HISS gives an O vacancy with 2 N in place of 2 O beside it near the interface of amorphous HfO2 on amorphous InGa3Zn2O8 (0.7 Å into the amorphous InGa3Zn2O8 from interface 1) (remark: one site in one model; shallow levels aren't counted; involves a charge at which two N have bonded as N2 or its anion; the defect moves or rebonds away from this site; a nearby site is lower; a lower state of another sort isn't counted; includes a wider rearrangement of the stack; a more oxidized form may be more stable) a stable charge state at the VBM of amorphous InGa3Zn2O8 of 6 e.